* SnS (#62): HSE06+D3 theoretical bandgap energy 0.9 eV [experimental value: band gap 1.1 eV (orthorhombic, approximate)]
* AlGa2InSb4 (#121): r2SCAN+rVV10 theoretical bandgap energy 0.6 eV
* ScRbO2 (#194): HSE06 theoretical bandgap energy 5.1 eV
* rhombohedral AlBiO3: HSE06 theoretical bandgap energy 4.1 eV
* Ga3AsP2 (#186): HSE06 theoretical bandgap energy 1.9 eV
* RuBe2Si (F-43m): r2SCAN theoretical bandgap energy 0.0 eV
* SnGe2Si3 (#164): HSE06 theoretical bandgap energy 0.2 eV
* GaSbS4 (#82): HSE06 theoretical bandgap energy 2.8 eV
* WTe9O30 (#148): HSE06 theoretical bandgap energy 2.9 eV
* AlGaN2 (#33): HSE06 theoretical bandgap energy 4.4 eV
* In4SbP3 (P-4m2): G0W0 with spin-orbit coupling theoretical bandgap energy 0.6 eV
* In3Ga2Al5Sb8As2 (P1): r2SCAN theoretical bandgap energy 1.1 eV